Simulation summary

crystal  symmetry  system  method  result
YNi₆Ge₄  R3̄m  -  DFT (r2SCAN)  crystal density 8.32 g/cm3; energy relative to competing phases 141 meV/atom; E_coh per atom 4.65 eV atom⁻¹; electronic density of states at the Fermi level N(E_F) 0.73 per eV per atom
Ti3Zn  P63/mmc  -  DFT (r2SCAN)  crystal density 5.35 g/cm3; energy relative to competing phases 39 meV/atom; E_coh per atom 3.98 eV atom⁻¹; electronic density of states at the Fermi level N(E_F) 0.57 per eV per atom
Sb₂TeSe₂  R3m  -  optB86b-vdW  crystal density 6.08 g/cm3; energy relative to competing phases -2 meV/atom
LuMoO₄  P2/c  no spin  r2SCAN+rVV10  crystal density 8.05 g/cm3; E_coh per atom 6.56 eV atom⁻¹; electronic density of states at the Fermi level N(E_F) 0.462 per eV per atom
NdNi₂Sn₂  P4/nmm  -  DFT (r2SCAN)  crystal density 8.40 g/cm3; energy relative to competing phases -26 meV/atom; electronic density of states at the Fermi level N(E_F) 0.57 per eV per atom
Nb₂Ir₂GeSi  P2₁/c  -  DFT (r2SCAN)  crystal density 12.22 g/cm3; energy relative to competing phases 70 meV/atom; E_coh per atom 6.70 eV atom⁻¹; electronic density of states at the Fermi level N(E_F) 0.20 per eV per atom
Ag₂₆CrF₂₇  Fm3̄m  -  DFT (r2SCAN)  crystal density 6.99 g/cm3; energy relative to competing phases 47 meV/atom; E_coh per atom 3.10 eV atom⁻¹; electronic density of states at the Fermi level N(E_F) 0.06 per eV per atom
Cu₂CdSnTeSe₃  Cm  -  r2SCAN+rVV10  crystal density 5.87 g/cm3; energy relative to competing phases 21 meV/atom; E_coh per atom 3.32 eV atom⁻¹